Relaxed structures from a DFT study of Hf(NH2)Cp2 adsorbed on Hf/N-terminated HfN(100)

They can include metastable forms and reference structures, such as a clean host or a free molecule. Learned potentials proposed many of the starting structures, and made any amorphous part.

A slab (C10H12Hf61N61), relaxed in rev-vdW-DF2 with the first 60 atoms held:
144
Lattice="13.205 0 0 -6.2141 11.6514 0 0 0 25" pbc="T T F"
N 0.01 0 6
Hf 8.166 0.388 6
N 3.117 0.777 6
Hf 11.273 1.165 6
N 6.224 1.554 6
Hf 1.175 1.942 6
N 9.331 2.33 6
Hf 4.282 2.719 6
N -0.767 3.107 6
Hf 7.389 3.495 6
N 2.34 3.884 6
Hf 10.496 4.272 6
N 5.447 4.661 6
Hf 0.398 5.049 6
N 8.554 5.437 6
Hf 3.505 5.826 6
N -1.544 6.214 6
Hf 6.613 6.603 6
N 1.563 6.991 6
Hf -3.485 7.379 6
N 4.671 7.768 6
Hf -0.378 8.156 6
N 7.778 8.544 6
Hf 2.729 8.933 6
N -2.32 9.321 6
Hf 5.836 9.71 6
N 0.787 10.098 6
Hf -4.262 10.486 6
N 3.894 10.875 6
Hf -1.155 11.263 6
Hf 0.01 0 8.265
N 8.166 0.388 8.265
Hf 3.117 0.777 8.265
N 11.273 1.165 8.265
Hf 6.224 1.554 8.265
N 1.175 1.942 8.265
Hf 9.331 2.33 8.265
N 4.282 2.719 8.265
Hf -0.767 3.107 8.265
N 7.389 3.495 8.265
Hf 2.34 3.884 8.265
N 10.496 4.272 8.265
Hf 5.447 4.661 8.265
N 0.398 5.049 8.265
Hf 8.554 5.437 8.265
N 3.505 5.826 8.265
Hf -1.544 6.214 8.265
N 6.613 6.603 8.265
Hf 1.563 6.991 8.265
N -3.485 7.379 8.265
Hf 4.671 7.768 8.265
N -0.378 8.156 8.265
Hf 7.778 8.544 8.265
N 2.729 8.933 8.265
Hf -2.32 9.321 8.265
N 5.836 9.71 8.265
Hf 0.787 10.098 8.265
N -4.262 10.486 8.265
Hf 3.894 10.875 8.265
N -1.155 11.263 8.265
Hf 8.159 0.375 10.529
Hf 11.276 1.163 10.521
Hf 1.176 1.94 10.524
Hf 4.285 2.72 10.524
Hf 7.389 3.496 10.522
Hf 10.506 4.287 10.534
Hf 0.399 5.068 10.528
Hf 3.498 5.832 10.535
Hf 6.611 6.6 10.525
Hf -3.463 7.39 10.533
Hf 2.716 8.923 10.532
Hf 5.838 9.708 10.526
N 0.787 10.09 10.544
Hf -4.248 10.479 10.52
Hf -1.156 11.234 10.538
N 3.122 0.77 10.569
N 6.222 1.545 10.567
N 9.331 2.33 10.576
N -0.763 3.113 10.56
N 2.337 3.887 10.566
N 5.447 4.66 10.56
N 8.56 5.444 10.573
N -1.538 6.218 10.554
N 1.556 6.996 10.616
N 4.668 7.769 10.571
Hf -0.382 8.156 10.639
N 7.786 8.542 10.57
N -2.325 9.32 10.565
N 3.891 10.869 10.559
N -6.197 11.647 10.569
Hf 0.009 0 12.715
Hf 3.116 0.784 12.714
Hf 6.216 1.567 12.709
Hf 9.336 2.329 12.717
Hf -0.755 3.086 12.702
Hf 2.354 3.871 12.712
Hf 5.446 4.661 12.715
Hf 8.536 5.435 12.716
Hf 4.686 7.763 12.722
Hf 7.769 8.542 12.713
Hf 3.919 10.871 12.702
N 8.18 0.402 12.82
N 7.391 3.493 12.848
N 10.492 4.252 12.833
N 0.405 5.022 12.786
Hf -1.557 6.191 12.769
Hf 1.597 6.979 12.837
N -3.503 7.369 12.829
N 2.757 8.94 12.82
Hf 0.802 10.115 12.751
N -4.27 10.491 12.809
N -1.155 11.28 12.85
N 11.278 1.162 12.851
N 1.179 1.937 12.854
N 4.286 2.719 12.857
N 3.512 5.82 12.875
N 6.614 6.598 12.856
Hf -2.32 9.327 12.878
N 5.843 9.709 12.857
N -0.362 8.148 12.988
H 1.53 10.992 14.663
H -2.035 5.269 14.787
H 0.655 5.022 15.121
N -2.353 9.123 15.071
H -3.122 8.498 15.323
C -1.399 5.919 15.414
Hf -0.322 8.095 15.37
C 1.106 10.272 15.382
H -2.472 9.957 15.65
C 0.002 5.659 15.704
H 2.822 8.853 15.684
C 1.857 9.226 16.016
H -0.767 11.323 15.95
C -0.021 10.565 16.186
C -1.949 6.58 16.571
H -2.991 6.862 16.698
C 0.267 6.192 16.987
C 1.178 8.905 17.216
C -0.009 9.703 17.302
H 1.231 6.146 17.486
C -0.935 6.732 17.523
H 1.53 8.218 17.977
H -0.737 9.693 18.109
H -1.041 7.223 18.488

A slab (C10H12Hf61N61), relaxed in rev-vdW-DF2 with the first 60 atoms held:
144
Lattice="13.205 0 0 -6.2141 11.6514 0 0 0 25" pbc="T T F"
N 0.01 0 6
Hf 8.166 0.388 6
N 3.117 0.777 6
Hf 11.273 1.165 6
N 6.224 1.554 6
Hf 1.175 1.942 6
N 9.331 2.33 6
Hf 4.282 2.719 6
N -0.767 3.107 6
Hf 7.389 3.495 6
N 2.34 3.884 6
Hf 10.496 4.272 6
N 5.447 4.661 6
Hf 0.398 5.049 6
N 8.554 5.437 6
Hf 3.505 5.826 6
N -1.544 6.214 6
Hf 6.613 6.603 6
N 1.563 6.991 6
Hf -3.485 7.379 6
N 4.671 7.768 6
Hf -0.378 8.156 6
N 7.778 8.544 6
Hf 2.729 8.933 6
N -2.32 9.321 6
Hf 5.836 9.71 6
N 0.787 10.098 6
Hf -4.262 10.486 6
N 3.894 10.875 6
Hf -1.155 11.263 6
Hf 0.01 0 8.265
N 8.166 0.388 8.265
Hf 3.117 0.777 8.265
N 11.273 1.165 8.265
Hf 6.224 1.554 8.265
N 1.175 1.942 8.265
Hf 9.331 2.33 8.265
N 4.282 2.719 8.265
Hf -0.767 3.107 8.265
N 7.389 3.495 8.265
Hf 2.34 3.884 8.265
N 10.496 4.272 8.265
Hf 5.447 4.661 8.265
N 0.398 5.049 8.265
Hf 8.554 5.437 8.265
N 3.505 5.826 8.265
Hf -1.544 6.214 8.265
N 6.613 6.603 8.265
Hf 1.563 6.991 8.265
N -3.485 7.379 8.265
Hf 4.671 7.768 8.265
N -0.378 8.156 8.265
Hf 7.778 8.544 8.265
N 2.729 8.933 8.265
Hf -2.32 9.321 8.265
N 5.836 9.71 8.265
Hf 0.787 10.098 8.265
N -4.262 10.486 8.265
Hf 3.894 10.875 8.265
N -1.155 11.263 8.265
Hf 8.157 0.374 10.521
Hf 11.294 1.182 10.539
Hf 4.268 2.71 10.518
Hf 7.379 3.491 10.522
Hf 10.516 4.271 10.502
Hf 0.399 5.023 10.521
Hf 3.501 5.814 10.518
Hf 6.607 6.605 10.523
Hf -3.477 7.366 10.527
Hf -0.383 8.138 10.529
Hf 2.73 8.937 10.521
Hf 5.843 9.73 10.537
Hf -4.271 10.501 10.515
Hf -1.167 11.264 10.544
N 0.014 0.021 10.607
N 3.104 0.787 10.602
N 6.215 1.549 10.572
Hf 1.166 1.959 10.626
N 9.332 2.33 10.572
N -0.77 3.103 10.606
N 2.348 3.884 10.568
N 5.438 4.653 10.559
N 8.556 5.429 10.563
N -1.537 6.199 10.612
N 1.565 6.983 10.572
N 4.668 7.772 10.569
N 7.783 8.547 10.559
N -2.328 9.316 10.568
N 0.779 10.084 10.561
N 3.899 10.888 10.575
Hf 6.227 1.543 12.716
Hf 9.298 2.312 12.704
N 10.393 4.241 12.711
Hf 5.466 4.667 12.702
N 0.48 5.08 12.711
Hf 8.532 5.435 12.702
Hf 1.57 7.007 12.716
Hf 4.683 7.773 12.711
Hf 7.775 8.521 12.7
Hf -2.314 9.284 12.709
Hf 0.779 10.097 12.715
Hf 3.877 10.867 12.72
Hf 3.146 0.732 12.815
N 11.241 1.177 12.817
N 4.307 2.713 12.788
N 3.523 5.851 12.806
Hf -1.536 6.177 12.846
N -4.255 10.46 12.758
Hf 6.979 11.641 12.837
N 8.163 0.375 12.861
N 1.15 1.977 12.86
N 7.379 3.486 12.853
Hf 2.377 3.911 12.867
N 6.606 6.603 12.864
N -3.487 7.359 12.856
N -0.378 8.133 12.856
N 2.73 8.936 12.855
N 5.834 9.709 12.862
N -1.157 11.24 12.879
Hf -0.818 3.24 12.957
C -1.299 4.942 14.922
H 7.57 10.537 14.891
H -2.378 5.224 15.014
H -3.04 11.229 14.958
Hf 1.054 2.135 15.116
N 2.659 3.667 15.068
H 3.619 3.36 15.252
C 2.377 0.17 15.436
C -1.028 3.493 15.366
C -5.271 11.454 15.386
H 11.28 2.871 15.515
H 2.445 4.437 15.71
C -0.378 5.747 15.737
H -0.29 6.837 15.672
C -0.091 3.576 16.534
C 0.347 0.321 16.599
C 0.294 4.968 16.641
C 2.579 0.875 16.677
H 12.503 0.226 16.873
H 3.527 1.29 17.014
C 1.359 0.955 17.368
H 1 5.35 17.385
H -0.322 3.036 17.458
H 1.207 1.473 18.312

A slab (C10H12Hf61N61), relaxed in rev-vdW-DF2 with the first 60 atoms held:
144
Lattice="13.205 0 0 -6.2141 11.6514 0 0 0 25" pbc="T T F"
N 0.01 0 6
Hf 8.166 0.388 6
N 3.117 0.777 6
Hf 11.273 1.165 6
N 6.224 1.554 6
Hf 1.175 1.942 6
N 9.331 2.33 6
Hf 4.282 2.719 6
N -0.767 3.107 6
Hf 7.389 3.495 6
N 2.34 3.884 6
Hf 10.496 4.272 6
N 5.447 4.661 6
Hf 0.398 5.049 6
N 8.554 5.437 6
Hf 3.505 5.826 6
N -1.544 6.214 6
Hf 6.613 6.603 6
N 1.563 6.991 6
Hf -3.485 7.379 6
N 4.671 7.768 6
Hf -0.378 8.156 6
N 7.778 8.544 6
Hf 2.729 8.933 6
N -2.32 9.321 6
Hf 5.836 9.71 6
N 0.787 10.098 6
Hf -4.262 10.486 6
N 3.894 10.875 6
Hf -1.155 11.263 6
Hf 0.01 0 8.265
N 8.166 0.388 8.265
Hf 3.117 0.777 8.265
N 11.273 1.165 8.265
Hf 6.224 1.554 8.265
N 1.175 1.942 8.265
Hf 9.331 2.33 8.265
N 4.282 2.719 8.265
Hf -0.767 3.107 8.265
N 7.389 3.495 8.265
Hf 2.34 3.884 8.265
N 10.496 4.272 8.265
Hf 5.447 4.661 8.265
N 0.398 5.049 8.265
Hf 8.554 5.437 8.265
N 3.505 5.826 8.265
Hf -1.544 6.214 8.265
N 6.613 6.603 8.265
Hf 1.563 6.991 8.265
N -3.485 7.379 8.265
Hf 4.671 7.768 8.265
N -0.378 8.156 8.265
Hf 7.778 8.544 8.265
N 2.729 8.933 8.265
Hf -2.32 9.321 8.265
N 5.836 9.71 8.265
Hf 0.787 10.098 8.265
N -4.262 10.486 8.265
Hf 3.894 10.875 8.265
N -1.155 11.263 8.265
Hf 8.157 0.375 10.523
Hf 11.27 1.166 10.525
Hf 1.17 1.939 10.522
Hf 4.287 2.715 10.523
Hf 7.391 3.495 10.525
Hf 10.502 4.283 10.536
Hf 0.391 5.065 10.526
Hf 3.495 5.833 10.537
Hf 6.613 6.596 10.524
Hf -3.47 7.378 10.531
Hf 2.706 8.931 10.531
N -2.32 9.315 10.545
Hf 5.831 9.71 10.524
Hf -4.252 10.479 10.533
Hf -1.144 11.239 10.537
N 3.122 0.772 10.563
N 6.225 1.545 10.568
N 9.328 2.326 10.573
N -0.766 3.113 10.563
N 2.335 3.883 10.561
N 5.443 4.66 10.57
N 8.559 5.439 10.57
N -1.537 6.225 10.616
N 1.559 6.991 10.557
N 4.664 7.77 10.57
Hf -0.377 8.158 10.634
N 7.78 8.539 10.559
N 0.788 10.096 10.566
N 3.886 10.87 10.567
N -6.202 11.647 10.569
Hf 3.117 0.787 12.706
Hf 6.22 1.563 12.713
Hf 9.335 2.335 12.72
Hf -0.77 3.087 12.71
Hf 2.342 3.863 12.7
Hf 5.447 4.656 12.721
Hf 8.54 5.429 12.721
Hf 4.684 7.771 12.713
Hf 7.76 8.533 12.7
Hf -2.345 9.331 12.749
Hf 3.905 10.877 12.711
Hf -6.209 11.648 12.718
N 8.171 0.398 12.81
N 0.405 5.023 12.784
N 3.516 5.809 12.836
Hf -1.567 6.188 12.836
Hf 1.589 6.976 12.769
N -3.512 7.372 12.82
N 2.749 8.933 12.828
N -4.281 10.491 12.822
N 11.27 1.161 12.856
N 1.173 1.937 12.853
N 4.28 2.717 12.856
N 7.388 3.491 12.855
N 10.493 4.262 12.871
N 6.609 6.598 12.856
N 5.835 9.707 12.854
Hf 0.784 10.106 12.877
N -1.161 11.279 12.85
N -0.387 8.144 12.987
H -3.387 9.777 14.662
H 2.44 6.39 14.79
H 0.181 4.904 15.115
N 0.908 9.934 15.072
H 1.883 9.741 15.318
C 1.571 6.662 15.414
Hf -0.403 8.075 15.373
C -2.678 9.333 15.38
C 0.455 5.773 15.7
H -3.538 7.278 15.669
H 0.628 10.726 15.654
C -2.86 8.056 16.008
H -1.513 11.132 15.961
C -1.82 10.113 16.19
C 1.743 7.5 16.574
H 2.53 8.24 16.705
C -0.033 6.117 16.982
C -2.115 8.082 17.212
C -1.436 9.341 17.305
H -0.863 5.622 17.478
C 0.773 7.157 17.523
H -2.109 7.307 17.969
H -0.793 9.669 18.118
H 0.633 7.637 18.488

A slab (C10H12Hf61N61), relaxed in rev-vdW-DF2 with the first 60 atoms held:
144
Lattice="13.205 0 0 -6.2141 11.6514 0 0 0 25" pbc="T T F"
N 0.01 0 6
Hf 8.166 0.388 6
N 3.117 0.777 6
Hf 11.273 1.165 6
N 6.224 1.554 6
Hf 1.175 1.942 6
N 9.331 2.33 6
Hf 4.282 2.719 6
N -0.767 3.107 6
Hf 7.389 3.495 6
N 2.34 3.884 6
Hf 10.496 4.272 6
N 5.447 4.661 6
Hf 0.398 5.049 6
N 8.554 5.437 6
Hf 3.505 5.826 6
N -1.544 6.214 6
Hf 6.613 6.603 6
N 1.563 6.991 6
Hf -3.485 7.379 6
N 4.671 7.768 6
Hf -0.378 8.156 6
N 7.778 8.544 6
Hf 2.729 8.933 6
N -2.32 9.321 6
Hf 5.836 9.71 6
N 0.787 10.098 6
Hf -4.262 10.486 6
N 3.894 10.875 6
Hf -1.155 11.263 6
Hf 0.01 0 8.265
N 8.166 0.388 8.265
Hf 3.117 0.777 8.265
N 11.273 1.165 8.265
Hf 6.224 1.554 8.265
N 1.175 1.942 8.265
Hf 9.331 2.33 8.265
N 4.282 2.719 8.265
Hf -0.767 3.107 8.265
N 7.389 3.495 8.265
Hf 2.34 3.884 8.265
N 10.496 4.272 8.265
Hf 5.447 4.661 8.265
N 0.398 5.049 8.265
Hf 8.554 5.437 8.265
N 3.505 5.826 8.265
Hf -1.544 6.214 8.265
N 6.613 6.603 8.265
Hf 1.563 6.991 8.265
N -3.485 7.379 8.265
Hf 4.671 7.768 8.265
N -0.378 8.156 8.265
Hf 7.778 8.544 8.265
N 2.729 8.933 8.265
Hf -2.32 9.321 8.265
N 5.836 9.71 8.265
Hf 0.787 10.098 8.265
N -4.262 10.486 8.265
Hf 3.894 10.875 8.265
N -1.155 11.263 8.265
Hf 8.163 0.386 10.526
Hf 11.285 1.16 10.53
Hf 1.175 1.932 10.531
Hf 4.287 2.73 10.537
Hf 7.39 3.508 10.522
Hf 10.491 4.273 10.535
Hf 0.4 5.045 10.527
Hf 3.518 5.833 10.526
Hf -3.497 7.378 10.524
Hf -0.38 8.162 10.527
Hf 2.741 8.921 10.526
Hf 5.843 9.689 10.522
Hf -4.269 10.478 10.488
Hf -1.161 11.261 10.53
N 3.117 0.775 10.575
N 6.223 1.557 10.566
N 9.333 2.328 10.558
N -0.765 3.104 10.575
N 2.341 3.883 10.574
N 5.456 4.675 10.6
N 8.555 5.446 10.592
N -1.545 6.218 10.574
Hf 6.612 6.609 10.62
N 1.566 6.989 10.566
N 4.666 7.771 10.575
N 7.78 8.538 10.566
N -2.325 9.317 10.598
N 0.789 10.094 10.574
N 3.901 10.868 10.569
N 6.997 11.637 10.603
N -4.231 10.519 12.645
Hf 3.118 0.777 12.738
Hf 6.231 1.536 12.712
Hf 9.336 2.304 12.7
Hf -0.768 3.093 12.725
Hf 2.327 3.88 12.722
Hf -1.517 6.215 12.715
Hf 1.555 6.987 12.708
N 5.805 9.711 12.74
Hf 0.779 10.095 12.72
Hf 3.882 10.887 12.704
N 1.18 1.945 12.842
N 7.393 3.474 12.797
Hf 5.416 4.62 12.79
Hf 8.596 5.417 12.815
N 3.483 5.824 12.818
N 6.632 6.621 12.823
N -3.443 7.373 12.768
N 2.713 8.938 12.819
Hf -2.34 9.339 12.783
Hf -6.164 11.637 12.817
N 8.164 0.381 12.862
N 11.285 1.146 12.873
N 4.285 2.716 12.886
N 10.515 4.261 12.854
N 0.401 5.043 12.858
Hf 4.666 7.772 12.9
N -0.384 8.155 12.87
Hf 7.827 8.613 12.858
N -1.154 11.263 12.851
H 8.906 4.256 14.956
Hf 6.816 6.784 15.009
N 4.792 7.751 15.141
C 7.895 9.015 15.216
C 7.382 10.42 15.175
C -3.842 9.214 15.339
H 6.33 10.654 15.367
C -4.756 11.322 15.43
H 6.314 3.626 15.468
C 8.192 4.9 15.493
H -3.144 8.397 15.532
C -3.551 10.583 15.518
H 1.353 0.741 15.612
H 4.054 7.189 15.576
H 4.773 8.662 15.616
H -2.565 10.997 15.738
C 6.844 4.493 15.857
H 7.41 8.464 16.123
C 8.591 5.92 16.437
H 9.569 6.392 16.477
C 6.441 5.289 16.971
C 7.51 6.147 17.335
H 5.471 5.241 17.462
H 7.5 6.86 18.157
